Calculated properties

Within r²SCAN+rVV10, Ho6FeSb2 (P-62m) is found to have an unscreened Drude plasma energy of 2.04 eV, a lowest principal unscreened plasma frequency of 1.88 eV, a position of the lowest plasmon resonance of 14.50 eV, an opaque-surface solar absorptance α_sol of 51 %, a visible light transmittance of a 10 nm film of 37 % and a spectral width of the indefinite-permittivity range of 0.00 eV.
Within r²SCAN, monoclinic Hf5NbN6 (C2/m, no. 12) is found to have an unscreened Drude plasma energy of 5.80 eV, a lowest principal unscreened plasma frequency of 5.44 eV, a position of the lowest plasmon resonance of 3.69 eV, a width of the transparent region above the plasmon frequency of 0.00 eV, a plasmonic FOM (−Re ε/Im ε) at 633 nm of 2.2 and an opaque-surface solar absorptance α_sol of 20 %.
Ta5Rh (C2/m) was studied in r²SCAN, where its unscreened Drude plasma energy equals 5.51 eV, its lowest principal unscreened plasma frequency equals 4.81 eV, its position of the lowest plasmon resonance equals 22.47 eV, its plasmonic FOM (−Re ε/Im ε) at 633 nm equals 0.29, its opaque-surface solar absorptance α_sol equals 34 % and its visible light transmittance of a 10 nm film equals 17 %.
monoclinic Sr2RhGa2 (C2/m, no. 12) was studied in r²SCAN, where its unscreened Drude plasma energy equals 2.96 eV, its lowest principal unscreened plasma frequency equals 1.71 eV, its position of the lowest plasmon resonance equals 11.61 eV, its plasmonic FOM (−Re ε/Im ε) at 633 nm equals 0.41, its opaque-surface solar absorptance α_sol equals 41 % and its visible light transmittance of a 10 nm film equals 33 %.
Within r²SCAN, cubic HfCo4Sn (F-43m, no. 216) is found to have an unscreened Drude plasma energy of 2.10 eV, a position of the lowest plasmon resonance of 16.32 eV, a plasmonic FOM (−Re ε/Im ε) at 633 nm of 0.01, an opaque-surface solar absorptance α_sol of 40 %, a visible light transmittance of a 10 nm film of 16 % and an average interband ε₂ between 800 and 2500 nm of 42.
orthorhombic Nb3NiC (Cmcm, no. 63) was studied in r²SCAN, where its unscreened Drude plasma energy equals 3.28 eV, its lowest principal unscreened plasma frequency equals 2.55 eV, its position of the lowest plasmon resonance equals 19.90 eV, its plasmonic FOM (−Re ε/Im ε) at 633 nm equals 0.12, its opaque-surface solar absorptance α_sol equals 41 % and its visible light transmittance of a 10 nm film equals 23 %.
Within r²SCAN, orthorhombic Y3Os8B6 (Fmmm, no. 69) is found to have an unscreened Drude plasma energy of 3.05 eV, a lowest principal unscreened plasma frequency of 2.76 eV, a position of the lowest plasmon resonance of 22.32 eV, a plasmonic FOM (−Re ε/Im ε) at 633 nm of 0.30, an opaque-surface solar absorptance α_sol of 41 % and a visible light transmittance of a 10 nm film of 30 %.
trigonal Ta10Ga6N (P-31m, no. 162) was studied in r²SCAN, where its unscreened Drude plasma energy equals 2.89 eV, its lowest principal unscreened plasma frequency equals 1.92 eV, its position of the lowest plasmon resonance equals 20.27 eV, its opaque-surface solar absorptance α_sol equals 45 %, its visible light transmittance of a 10 nm film equals 18 % and its spectral width of the indefinite-permittivity range equals 0.00 eV.
monoclinic Rb2TlTeS (P2_1/m, no. 11) was studied in r²SCAN+rVV10, where its unscreened Drude plasma energy equals 2.68 eV, its lowest principal unscreened plasma frequency equals 0.12 eV, its position of the lowest plasmon resonance equals 1.85 eV, its interband threshold energy Eib equals 2.03 eV, its width of the transparent region above the plasmon frequency equals 0.18 eV and its opaque-surface solar absorptance α_sol equals 70 %.
Within r²SCAN, orthorhombic Ba5Pd6 (Cmmm, no. 65) is found to have an unscreened Drude plasma energy of 1.72 eV, a lowest principal unscreened plasma frequency of 1.34 eV, a position of the lowest plasmon resonance of 6.12 eV, an opaque-surface solar absorptance α_sol of 54 %, a visible light transmittance of a 10 nm film of 38 % and a spectral width of the indefinite-permittivity range of 0.00 eV.
tetragonal Rh2IrZn (P4/mmm, no. 123) was studied in r²SCAN, where its unscreened Drude plasma energy equals 6.21 eV, its lowest principal unscreened plasma frequency equals 5.23 eV, its plasmonic FOM (−Re ε/Im ε) at 633 nm equals 0.33, its opaque-surface solar absorptance α_sol equals 26 %, its visible light transmittance of a 10 nm film equals 11 % and its spectral width of the indefinite-permittivity range equals 0.00 eV.
Within r²SCAN+rVV10, monoclinic BaAg2Bi2 (P2_1/m, no. 11) is found to have an unscreened Drude plasma energy of 3.81 eV, a lowest principal unscreened plasma frequency of 1.57 eV, a position of the lowest plasmon resonance of 10.64 eV, an opaque-surface solar absorptance α_sol of 50 %, a visible light transmittance of a 10 nm film of 29 % and a spectral width of the indefinite-permittivity range of 0.38 eV.
Within r²SCAN, rhombohedral Sc4MgGa3 (R-3m, no. 166) is found to have an unscreened Drude plasma energy of 3.22 eV, a lowest principal unscreened plasma frequency of 2.97 eV, a position of the lowest plasmon resonance of 13.95 eV, an opaque-surface solar absorptance α_sol of 45 %, a visible light transmittance of a 10 nm film of 18 % and a spectral width of the indefinite-permittivity range of 0.00 eV.
CaYIn (P63/mmc) was studied in r²SCAN, where its unscreened Drude plasma energy equals 1.68 eV, its lowest principal unscreened plasma frequency equals 1.54 eV, its position of the lowest plasmon resonance equals 11.79 eV, its plasmonic FOM (−Re ε/Im ε) at 633 nm equals 0.43, its opaque-surface solar absorptance α_sol equals 45 % and its visible light transmittance of a 10 nm film equals 34 %.
Within r²SCAN, orthorhombic ScNiAl4 (Pmma, no. 51) is found to have an unscreened Drude plasma energy of 3.32 eV, a lowest principal unscreened plasma frequency of 2.98 eV, a position of the lowest plasmon resonance of 15.72 eV, a plasmonic FOM (−Re ε/Im ε) at 633 nm of 0.13, an opaque-surface solar absorptance α_sol of 38 % and a visible light transmittance of a 10 nm film of 15 %.
Within r²SCAN, tetragonal Ba2CaAg2 (P4/mbm, no. 127) is found to have an unscreened Drude plasma energy of 2.45 eV, a lowest principal unscreened plasma frequency of 2.38 eV, a position of the lowest plasmon resonance of 7.93 eV, a plasmonic FOM (−Re ε/Im ε) at 633 nm of 0.99, an opaque-surface solar absorptance α_sol of 38 % and a visible light transmittance of a 10 nm film of 53 %.
La3Y2Se6 (R-3m) was studied in r²SCAN+rVV10, where its unscreened Drude plasma energy equals 2.98 eV, its lowest principal unscreened plasma frequency equals 0.26 eV, its position of the lowest plasmon resonance equals 1.54 eV, its width of the transparent region above the plasmon frequency equals 0.00 eV, its opaque-surface solar absorptance α_sol equals 60 % and its visible light transmittance of a 10 nm film equals 73 %.
Within r²SCAN, cubic TiPtAuZn (F-43m, no. 216) is found to have an unscreened Drude plasma energy of 5.02 eV, a position of the lowest plasmon resonance of 12.37 eV, an opaque-surface solar absorptance α_sol of 42 %, a visible light transmittance of a 10 nm film of 30 % and an average interband ε₂ between 800 and 2500 nm of 36.
Y4NiTeSe2 (P2/m) was studied in r²SCAN+rVV10, where its unscreened Drude plasma energy equals 2.64 eV, its lowest principal unscreened plasma frequency equals 2.29 eV, its position of the lowest plasmon resonance equals 15.64 eV, its opaque-surface solar absorptance α_sol equals 59 %, its visible light transmittance of a 10 nm film equals 54 % and its spectral width of the indefinite-permittivity range equals 0.00 eV.
YRhGe (Pnma) was studied in r²SCAN, where its unscreened Drude plasma energy equals 3.02 eV, its lowest principal unscreened plasma frequency equals 2.54 eV, its position of the lowest plasmon resonance equals 16.02 eV, its opaque-surface solar absorptance α_sol equals 50 %, its visible light transmittance of a 10 nm film equals 29 % and its spectral width of the indefinite-permittivity range equals 0.00 eV.
Within r²SCAN, tetragonal ordered Hf0.5Ti0.5In (P4/mmm, no. 123) is found to have an unscreened Drude plasma energy of 3.45 eV, a position of the lowest plasmon resonance of 13.91 eV, an opaque-surface solar absorptance α_sol of 46 %, a visible light transmittance of a 10 nm film of 28 % and an average interband ε₂ between 800 and 2500 nm of 29.
tetragonal HfPd5As (P4/mmm, no. 123) was studied in r²SCAN, where its unscreened Drude plasma energy equals 2.98 eV, its opaque-surface solar absorptance α_sol equals 45 %, its visible light transmittance of a 10 nm film equals 16 %, its spectral width of the indefinite-permittivity range equals 0.00 eV and its average interband ε₂ between 800 and 2500 nm equals 25.
tetragonal BaZn2Ge2 (I4/mmm, no. 139) was studied in r²SCAN, where its unscreened Drude plasma energy equals 3.42 eV, its lowest principal unscreened plasma frequency equals 2.69 eV, its position of the lowest plasmon resonance equals 12.73 eV, its opaque-surface solar absorptance α_sol equals 47 %, its visible light transmittance of a 10 nm film equals 20 % and its spectral width of the indefinite-permittivity range equals 0.00 eV.
Within r²SCAN, Ti4MoIr5 (P4/mmm) is found to have an unscreened Drude plasma energy of 5.60 eV, a lowest principal unscreened plasma frequency of 5.23 eV, a position of the lowest plasmon resonance of 12.84 eV, an opaque-surface solar absorptance α_sol of 41 %, a visible light transmittance of a 10 nm film of 12 % and a spectral width of the indefinite-permittivity range of 0.00 eV.